Calculations on niobium gallium nitride (Nb$_{2}$GaN) (space group P6$_{3}$/mmc) with PBEsol yield an elastic stiffness coefficient c$_{33}$ of 276.5 GPa, an elastic stiffness coefficient c$_{44}$ of 140.6 GPa, a Poisson's ratio (Voigt–Reuss–Hill average) of 0.292, a longitudinal sound speed in the polycrystalline material of 6.236 km/s, a S-wave velocity of the polycrystalline material of 3.379 km/s and a Debye temperature (elastic) of 466.4 K.

Calculations on AlGa$_{2}$InPSb$_{3}$ (space group Pm) with LDA (remark: doubtful: it includes the strain energy of another functional's geometry) yield a formation enthalpy of -0.13 eV atom⁻¹.

Calculations on lanthanum iridium tin antimonide (LaIr$_{2}$SnSb) (space group Cmme) with r²SCAN yield a D(E) averaged from about 0.4 eV below to about 0.4 eV above E$_{F}$ of 0.577 states/eV per atom.

Calculations on a sheet of LuHCl (space group R-3m) (2 layers) with rVV10 yield a cleavage energy E$_{cl}$ of 0.32 J m⁻².

With HSE06, we obtain for Cu substituting for Hg (site 1 of 3) in Cd5Hg3Te8 (space group Cm) (1 in 6) a calculated max. energy gap near E$_{F}$ of 0.756 eV and a calculated ε(lowest unoccupied) − ε(highest occupied) of 0.000 eV.

With optB88-vdW, we obtain for 4H-niobium diselenide (space group P$\bar{6}$m2) a D(E) averaged from about 0.4 eV below to about 0.4 eV above E$_{F}$ of 0.757 states/eV per atom.

Calculations on a gadolinium monosilicide(010) slab (space group Pnma) (3.8 Å thick) with HSE06 (remark: doubtful: it includes the strain energy of another functional's geometry) yield a specific surface energy of 1.23 J m⁻².

Calculations on the (100) surface of rubidium silver oxide (RbAgO$_{2}$) (space group C2/c) (16.3 Å thick) with HSE06 yield a calculated band-gap energy of 2.20 eV.

With PBEsol, we obtain for a PS$_{4}$Sc$_{4}$(110) slab (space group I4/m) (11.5 Å thick) a D(E) averaged from about 0.2 eV below to about 0.2 eV above E$_{F}$ of 0.247 states/eV per atom.

Calculations on the neutral point defect Cu$_\text{Ge}$ (4-fold site) in calcium platinum copper germanide (Ca$_{2}$Pt$_{4}$CuGe$_{3}$) (space group P$\bar{4}$m2) (calculated in a cell of 30 atoms) with r²SCAN yield a mean outward displacement of first-shell atoms from the defect site of 0.054 Å and a greatest distance moved by any host atom of 0.154 Å.

Calculations on the neutral point defect V$_\text{Al}$ in a sheet of cobalt aluminum chloride (CoAlCl$_{6}$) (calculated in a cell of 32 atoms) with r2SCAN+rVV10 (remark: doubtful: the run may have ended in a false, metastable or unconverged electronic or spin state) yield an ionisation energy of 7.48 eV.

Calculations on a neutral H interstitial in Ti2RuRh (space group Fm-3m) (32-atom cell) with MS1 yield a D(E) averaged from about 0.4 eV below to about 0.4 eV above E$_{F}$ of 0.835 states/eV per atom.

With r²SCAN, we obtain for the (11-20) surface of Mn6CN2 (space group P-31m) (7.1 Å film) a total magnetic moment per atom of 2.10 Bohr magnetons per atom.

With LDA, we obtain for PdAuSn (space group I4mm) a D(E) averaged from about 0.2 eV below to about 0.2 eV above E$_{F}$ of 0.379 states/eV per atom and a Fermi-surface average of v$_{F}$ of 8.983 10⁵ m/s.

Calculations on the V-Rh-Ga compound V$_{2}$RhGa (space group I4/mmm) with HSE06 (remark: doubtful: it includes the strain energy of another functional's geometry) yield a formation enthalpy of -0.58 eV atom⁻¹.

Calculations on a neutral V-on-Mo antisite (next to 8 Mo) in VMo6 (space group R-3m) (28-atom cell) with r2SCAN+D3(BJ) yield a D(E) averaged from about 0.4 eV below to about 0.4 eV above E$_{F}$ of 0.516 states/eV per atom.